Compound & Space group & Case & Functional & ⟨dNN⟩ [angstrom] & Slab thickness d between the centres of the outermost atoms [angstrom] & Minimum distance between any two atoms [angstrom] \\
\hline
Ba3Cu2O6 & I4/mmm & (101) surface, 3.8 Å film & GGA-PBEsol & 2.080 & 2.624 & 1.878 \\